splitting of adsorbed SiBr2I into adsorbed SiBrI and one bromine adatom on the silicon-terminated (210) face of HfSi (axis lengths b < c < a) by optB88-vdW//rev-vdW-DF2 (remark: not checked against measurements) -> reaction energy E_rxn, non-interacting separate adsorbates -0.44 eV
hexagonal Ru (P6_3/mmc), unsupported Ø 0.61 nm nanowire with [10-10] axial orientation, made, 10 atoms per unit cell, T = 300 K, transport along the wire axis by DFT-r2SCAN (remark: not checked against measurements; magnetic here, unlike the bulk, perhaps spuriously; functionals differ widely on its moments) -> ballistic conductance 3.92 G₀, area-normalized ballistic conductance 1.05 ×10¹⁵ S/m², area-normalized ballistic conductance relative to bulk 0.748, ratio of electrical conductivity to that of the bulk for a common constant relaxation time 0.370, ratio of majority-spin to total ballistic conductance 73 %